Q: What does r²SCAN give for an O vacancy with added H near the interface of orthorhombic Hf0.5Zr0.5O2(100) on amorphous SiO2 (0.3 Å into the orthorhombic Hf0.5Zr0.5O2 from interface 1) (remark: one site in one model; the passivant doesn't stay bonded at the defect; includes a wider rearrangement of the stack; its depth differs with its charge; not checked against measurements)?
A: The binding energy (positive if bound) relative to interstitial H 2.8 Å into the amorphous SiO2 (Fermi level at the VBM of orthorhombic Hf0.5Zr0.5O2) is 0.72 eV and the binding energy (positive if bound) relative to interstitial H 2.8 Å into the amorphous SiO2 (Fermi level at mid-gap of orthorhombic Hf0.5Zr0.5O2) is 0.72 eV.